First-principles data

Q: What does r²SCAN+rVV10 give for the etch step (*O)2SiF2 + CF4(g) → (*O)SiF3 + *OCF3 (CF4 breaking the Si-O back bond) on α-quartz SiO₂(0001) surface with 9.7 F atoms/nm² (periodic slab with a lateral area of 1.44 nm²) (remark: charges from the smooth valence density)?
A: The q_Bader(reacting O) at the TS is -1.53 e, the q_Bader(reacting Si) at the TS is 3.29 e, the q_Bader(reacting C) at the TS is 2.61 e and the q_Bader(reacting F) at the TS is -0.84 e.

Q: What does r²SCAN+rVV10 give for the reaction O-H* + Hf(NMe2)4 → O-Hf(NMe2)3* + HNMe2 (Hf(NMe2)4 = tetrakis(dimethylamido)hafnium) at a full inhibitor layer of bis(dimethylamino)dimethylsilane (bound by SiMe2(NMe2)2 + H* → SiC4H12N* + C2H7N; 1.8 per nm²) on amorphous Al₂O₃ surface with an OH density of 7.2 nm⁻² (lateral cell area: 1.11 nm²) (remark: one patch of a glass that a learned potential made; the slab has a lower form)?
A: The Bader partial charge on the reacting O atom in the transition-state structure is -1.50 e, the Bader partial charge on the reacting H atom in the transition-state structure is 0.57 e, the Bader partial charge on the reacting Hf atom in the transition-state structure is 2.47 e and the Bader partial charge on the reacting N atom in the transition-state structure is -1.27 e.